AlMe2Cl adsorbed on bare rutile SnO2(110), not dissociated, surface concentration 0.78E14 cm-2
functional: r2SCAN+rVV10
remark: at best metastable, as a reacted form is lower in r2SCAN+rVV10
shortest interfacial Cl-Sn bond, adsorbate Cl to substrate Sn: 2.48 Å
shortest interfacial Al-O bond, adsorbate Al to substrate O: 1.82 Å
largest-magnitude change in Al-Cl bond length on adsorption (signed): 0.317 Å